First-principles data

Q: What does GGA-PBEsol give for Cd5OTe4 (I-4m2) (at 1.5 GPa)?
A: The mean electron mass is 0.05 electron masses.